Crystal	Space group	Case	Functional	Remark	Result
gas-phase reaction Ru(vtms)(CO)4 → Ru(vtms)(CO)3 + CO	-	vtms: vinyltrimethylsilane	a collision-limit estimate on ωB97M-V//PBE0-D3(BJ)	not checked against measurements	common logarithm of an upper bound on the high-pressure-limit rate constant in s⁻¹ at 200 °C 4.8; common logarithm of an upper bound on the high-pressure-limit rate constant in s⁻¹ at 300 °C 7.1; common logarithm of an upper bound on the high-pressure-limit rate constant in s⁻¹ at 400 °C 8.6
elementary step *NbCl → *Nb + *Cl on the Si-terminated (10-12) surface of NbSi2	-	-	harmonic transition-state theory on r²SCAN+rVV10//rev-vdW-DF2	the same calculation in rev-vdW-DF2 missed its lab check on barriers; the surface itself rearranges	base-10 logarithm of the per-site reverse rate constant in s⁻¹ at 300 °C and unit coverages 6.8
t-ZrO2:Cr (P42/nmc) with 18.8% Cr on the cation sublattice and 4.69% charge-compensating V_O on the O sublattice	-	stress-free, one quasi-random Zr26Cr6O61 cell	r²SCAN+rVV10	not checked against measurements; the tetragonal cell is distorted, and is tetragonal only on average	mean high-frequency relative permittivity 5.20
the aqueous cleavage of the Si-O bond of Si(OH)3-OSiH3 (a cluster model of SiO2) by water (helped by HF)	-	3 further explicit waters, etchant at 1 mol/L, associative path	ωB97M-V/C-PCM//B3LYP-D4	this method missed its lab check; the change with temperature is unreliable	log₁₀(k_TST/s⁻¹) per bond (80 °C, [etchant] = 1 M) -3.3
C2H4 adsorbed on Al/Ni-terminated NiAl(110)	-	-	r²SCAN+rVV10//rev-vdW-DF2	the same calculation in rev-vdW-DF2 missed its lab check on binding energies	harmonic-oscillator adsorption free energy at 10 Pa, 200 °C 0.52 eV; harmonic-oscillator adsorption free energy at 10 Pa, 300 °C 0.75 eV; harmonic-oscillator adsorption free energy at 10 Pa, 400 °C 0.98 eV
gaseous Ta(NMe2)	-	name: (dimethylamido)tantalum	r²SCAN-D4//ωB97X-D3(BJ)	the singlet is spin-contaminated, so the true gap is probably about twice this	singlet–triplet splitting ΔEST (singlet minus triplet, no ZPE) 0.37 eV
F_O defect in a-In-Zn-O (In/Zn = 1/2)	-	charge -1, as a fluoride ion, with two electrons trapped near it, with F bonded to In at 2.21 Å, Zn at 2.40 Å, In at 2.41 Å	r²SCAN	a learned potential made the glass; in a larger cell the conduction band may take its electrons	highest harmonic vibrational frequency of the defect atoms (host fixed) 299 cm^-1; Bader partial charge on that fluorine -0.82 e
gas-phase reaction Fe(C6H6)(C4H6) → Fe(C6H6) + butadiene	-	C4H6: butadiene	PBE0-D3(BJ)	-	closest Fe···C distance to the leaving ligand in the undissociated reactant 1.989 Å; longest Fe-C bond length to the leaving ligand in the reactant 2.044 Å; overall Wiberg-Mayer bond order between the leaving ligand and the rest of the complex 1.97; Bader charge of the leaving ligand in the reactant -0.53 e; ΔE_elec for dissociation into unrelaxed fragments 408 kJ mol⁻¹
β-Si3N4(0001) (NH2: 6.0 nm⁻², NH: 6.0 nm⁻²)	-	band of the symmetric C-H stretch of CH3 bonded to N (mixed with the C-H stretch of CH2 bonded to C and N; one mode per cell) at the reacting site after the step N-H* + Hf(NEtMe)4 → N-Hf(NEtMe)3* + HNEtMe, 1.5 nm² cell	PBEsol	not checked against measurements; the product may have lower forms	out-of-plane IR intensity per cell 83 km/mol
interstitial F at the asymmetric 52.2° grain boundary (3 -4 0)/(2 -11 10) (Σ75) in bcc Mo	-	site ranked 67 of 129 from the most stable by a learned potential, 0.67 solute atoms per nm²	RPBE	not checked against measurements	E_seg relative to the most stable site in bulk Mo (negative if bound) -0.81 eV
monoclinic hafnium dioxide	-	complex of a N-for-O substitution and interstitial H, on the O site with 4 Hf neighbours at a mean 2.20 Å, net spin 1 μB at charge -1 and 0 μB at charge -2, in a metastable form at charge -1	r²SCAN	one charge is never the lowest (negative U); the pair isn't bound at some charges; such barriers missed their lab check, and real ones can be far lower	Eb,n (classical, CC diagram, q = -1 before capture) 0.05 eV; non-radiative electron-capture barrier by Marcus theory, starting from charge state -1 0.08 eV
Cl-terminated Si(001)-(2×1)	-	reaction SiH4(g) + Cl* → SiH3* + HCl(g) (exchange with a surface group; the two bonds swap partners) at a surface Si atom, 2.36 nm² cell	transition-state theory on RPBE//r²SCAN+rVV10	not checked against measurements; other bonds change too	log10 of the number of barrier crossings per second per free site from the gas at 1 Torr, 400 °C -16.9; log10 of the number of barrier crossings per second per free site from the gas at 1 Torr, 600 °C -12.3; log10 of the number of barrier crossings per second per free site from the gas at 1 Torr, 800 °C -9.3; log10 of the number of barrier crossings per second per free site from the gas at 1 Torr, 1000 °C -7.2
SnF4(001)	-	reaction Sn* + 4 F* + PMe3(g) → Sn vacancy + SnF4(PMe3)(g) at a top Sn atom (originally bonded to 6 F), 1.65 nm² cell	rev-vdW-DF2//r²SCAN+rVV10	not checked against measurements	total reaction energy per atom removed 1.86 eV
Re3B	Cmcm	r2SCAN structure, axes a < c < b	r²SCAN+SOC + Boltzmann transport with a constant mean free path	the same calculation in r2SCAN missed its lab check; so anisotropic that a polycrystal's value can lie far from the mean	single-band carrier concentration at 295 K from the absolute value of the mean RH 7.25 ×10²² cm⁻³; Hall mobility μH at 295 K per nanometer of mean free path 0.833 cm2/V·s
bare Ru(0001)	-	H2O adsorbed on a full inhibitor layer of acetic acid (bound by AcOH → C2H3O2* + ½ H2; 7.6 per nm²), 1.57 nm² cell	RPBE//r²SCAN+rVV10	r2SCAN+rVV10 missed its lab check on layers' densities and losses; includes a rearrangement of the surface	energy change on adsorption of the intact molecule (negative if bound) 0.76 eV
intermediate minimum on the potential energy surface for the gas-phase ligand exchange MoI4 + Al(CH3)2Cl → MoClI3 + Al(CH3)2I	-	triplet, with both the old and the new bonds	r²SCAN-D4//ωB97X-D3(BJ)	not checked against measurements	enthalpy minus the summed enthalpies of the isolated reactants, all at 298 K -49.7 kJ mol⁻¹
O-site N dopant in amorphous InGaZnO (In/Ga/Zn = 2/1/3)	-	mean over sites	DD-PBE0	a learned potential made the glass; not checked against measurements, and a related check on crystals missed; the sites that gave a value needn't be typical	O-vacancy filling reaction energy vs. ½N2 (q_empty = 0, q_filled = -1, EF at CBM, favorable below zero) 0.48 eV; O-vacancy filling reaction energy vs. ½N2 (q_empty = +2, q_filled = -1, EF at CBM, favorable below zero) 0.06 eV
conversion of HF and SiH2(GeH3)2 to SiH2F(GeH3) and GeH4 in an aqueous medium	-	undissociated molecules at 1 mol/L in pure water, no explicit solvent	LC-ωPBE-D3(BJ)/SMD//B3LYP-D4	checked against only a few measurements; the continuum hydrates HF too weakly	reaction Gibbs energy ΔrG at 25 °C -81.4 kJ mol⁻¹
Ge(110) surface covered with adsorbed hydrogen	-	reaction Si3H8(g) + H* → SiH3* + Si2H6(g) (exchange with a surface group; the two bonds swap partners) at a surface Ge atom, 1.36 nm² cell	ωB97M-V//r²SCAN+rVV10 with a CCSD(T) cluster correction	not checked against measurements	adsorption energy before reaction (negative if bound) -0.44 eV; reaction energy from separated reactants to separated products -0.35 eV; pre-desorption reaction energy, from separated reactants to adsorbed products -0.69 eV; energy cost of desorbing the gaseous product from the surface 0.34 eV
β-Ga2O3	C2/m	Ag on Ga's site, on the Ga site with 6 O neighbours at a mean 2.00 Å, net spin 0 μB at charge +2 and 1 μB at charge +1	DD-r²SCAN	a lower electronic state was found; the host also self-traps holes; such barriers missed their lab check, and real ones can be far lower	classical thermal barrier for hole capture from the 1D configuration-coordinate model, starting charge state +1 0.01 eV; non-radiative hole-capture barrier by Marcus theory, starting from charge state +1 0.01 eV
PCl3 adsorbed on Ir(111), with a quarter layer of O in fcc hollows (2×2)	-	coverage 0.98 per nm², intact	r²SCAN+rVV10	not checked against measurements; at best metastable, as a reacted form is lower in r2SCAN+rVV10	adsorption energy (negative if bound) -2.33 eV
low-density amorphous InGaZnO4 (5.53 g/cm³)	-	O atom (bonded to 2 In and 1 Zn; 3.04 Å from the defect) at interstitial H (charge -1; as H on metal; nearest metals Zn at 1.7 Å, In at 1.9 Å, Zn at 3.0 Å, Ga at 3.3 Å and Ga at 3.5 Å)	LAK on r²SCAN geometries	such values missed their lab check; a learned potential made the glass; usually not the lowest form at this charge	C_Q(¹⁷O) 3.46 MHz
ordered Hf0.5Zr0.5O2	Pc, monoclinic	Si-for-Hf substitution, polar orthorhombic phase, Hf and Zr in alternate (001) planes, charge +1, spin 1/2, about C1 symmetry, nucleus: Zr with 7 O at 2.03 to 2.27 Å, 3.73 Å from the atom with the most spin	r²SCAN on HSE06 geometries	the isotropic part lacks core polarization; in a test radical the isotropic part was over 25% off the all-electron value	⁹¹Zr anisotropic hyperfine coupling constant b (A∥ = a + 2b) -0.41 MHz
HF2⁻-mediated Si–O bond scission in the SiO2 model cluster Si(OSiH3)(OH)2-OH in water	-	3 further explicit waters, etchant at 1 mol/L, associative path	ωB97M-V/C-PCM//B3LYP-D4	this method missed its lab check	activation free energy at 25 °C (largest rise from the reactants or any earlier minimum) 47.9 kJ mol⁻¹; log₁₀(k_TST/s⁻¹) per bond (25 °C, [etchant] = 1 M) 4.4